V4GeSn3 (space group Cm) by MACE-MPA-0 (machine-learned potential) (remark: without LO-TO splitting) -> top zone-centre optical mode 255 cm⁻¹